Calculated properties

compound; system; method; remark; E_seg^surf for solute left on TaN after separation (reference: substitutional site in bulk MoSi2, negative if bound) [eV]
Ti-for-Si substitution at the CSL interface of tetragonal MoSi2(110) and WC-type TaN(0001) (Ta-terminated); Γ = 1/0.71 atoms/nm², 4:9 interface supercell, twisted by 0.1°, TaN lattice strained 2.8% and 2.5%; r²SCAN; "not checked against measurements; an idealized interface, with no sites tried inside the TaN; the host has moments that may be an artifact; the conductor would break within itself first"; -0.20